Simulation summary

crystal	symmetry	case	method	remark	γ_surf [J m⁻²]	observed
PtPdSi2	P21/m, no. 11	(010) facet, 3.6 Å thick	PET-OMat-S (machine-learned potential)	-	1.10	-
CdPb	P-6m2, no. 187	(11-20) facet, 10.2 Å thick	DFT-PBE	doubtful: it includes the strain energy of another functional's geometry	0.28	-
SnSi2	I41/amd, no. 141	(110) facet, 8.7 Å thick	PET-OMAD-S (machine-learned potential)	-	1.13	-
TiPdSi	F-43m	(110) surface, 4.1 Å film	WC	doubtful: it includes the strain energy of another functional's geometry	2.09	-
ordered Ga0.4Al0.6P0.4As0.6	Imm2, no. 44	(100) facet, 8.0 Å thick	PBEsol+D3(BJ)	doubtful: it includes the strain energy of another functional's geometry	1.08	-
hcp yttrium	-	(10-10) facet, 15.6 Å thick	rVV10	doubtful: it includes the strain energy of another functional's geometry	1.09	-
PdNi4	C2/m, no. 12	(100) facet, 10.8 Å thick	SevenNet-0 (machine-learned potential)	-	1.58	-
rutile tin(IV) oxide	-	(100) facet, 11.9 Å thick	revPBE	doubtful: it includes the strain energy of another functional's geometry	0.88	-
Ta3Ge4Si2	C2, no. 5	(001) facet, 13.4 Å thick	optB88-vdW	doubtful: it includes the strain energy of another functional's geometry	2.00	-
PtTe	R-3m	(10-11) surface, 10.1 Å film	SevenNet-l3i5 (machine-learned potential)	-	0.71	-
SbTe2I	Pmma	(001) surface, 11.3 Å film	DFT-PBEsol	-	0.17	-
WMo2	P-3m1	(10-10) surface, 11.5 Å film	DFT (LDA)	-	3.48	-
scandium(III) oxide (Sc2O3)	R-3c, no. 167	(0001) facet, 4.8 Å thick	DFT-PBE	-	1.39	-
ordered Ga0.5Al0.5P	Pmc21, no. 26	(010) facet, 6.7 Å thick	PET-OMAD-S (machine-learned potential)	-	0.90	-
rock-salt vanadium(IV) carbide	-	(001) facet, 8.3 Å thick	DFT-PBEsol	doubtful: it includes the strain energy of another functional's geometry	1.50	VC (Fm-3m): mean surface energy = 1.35 J/m²
WMn2B4	Immm, no. 71	(010) facet, 6.2 Å thick	PET-OMat-S (machine-learned potential)	-	2.96	-
CoFe	Imma	(010) surface, 5.9 Å film	EAM (force field)	-	1.77	-
wurtzite AlP	P63mc	(11-20) surface, 7.8 Å film	SevenNet-l3i5 (machine-learned potential)	-	0.83	-
wurtzite cadmium(II) telluride	-	(11-20) facet, 4.6 Å thick	revPBE+D3(BJ)	doubtful: it includes the strain energy of another functional's geometry	0.39	-
HfNbO4	P21/c, no. 14	(001) facet, 10.6 Å thick	MACE-MPA-0 (machine-learned potential)	-	0.93	-
hafnium(IV) silicate (HfSiO4)	P-421m, no. 113	(100) facet, 6.7 Å thick	PET-OMAD-S (machine-learned potential)	-	0.86	-
W	Im-3m	(111) surface, 5.5 Å film	DFT-PBE	doubtful: it includes the strain energy of another functional's geometry	3.69	W (Im-3m): mean surface energy = 2.9 J/m² (crystal-vapor)
PdAuIn4Sb4	C222, no. 21	(010) facet, 11.8 Å thick	DFT (LDA)	doubtful: it includes the strain energy of another functional's geometry	0.52	-
B2 MgSc	Pm-3m, no. 221	(110) facet, 10.1 Å thick	DFT-r2SCAN	-	1.17	-
Co2HfSi2	I4/mmm, no. 139	(100) facet, 7.4 Å thick	DFT (LDA)	doubtful: it includes the strain energy of another functional's geometry	3.01	-
AlCu	R-3m	(11-20) surface, 8.3 Å film	DFT-PBEsol	doubtful: it includes the strain energy of another functional's geometry	1.37	-
zinc-blende GaN	F-43m	(110) surface, 11.3 Å film	WC	doubtful: it includes the strain energy of another functional's geometry	2.01	-
fluorite-type Al2Cu	Fm-3m, no. 225	(110) facet, 8.2 Å thick	PET-OMat-S (machine-learned potential)	-	1.27	-
Mg3Se2S	Cmc21, no. 36	(010) facet, 7.2 Å thick	DFT-PBEsol	-	0.49	-
FeCoNi	I4mm, no. 107	(100) facet, 6.1 Å thick	DFT-PBEsol	-	2.74	-
platinous sulfide (PtS)	P42/mmc, no. 131	(101) facet, 6.0 Å thick	WC	doubtful: it includes the strain energy of another functional's geometry	0.85	-
Mg2Ag5	C2/m	(001) surface, 19.8 Å film	MACE-MPA-0 (machine-learned potential)	-	0.92	-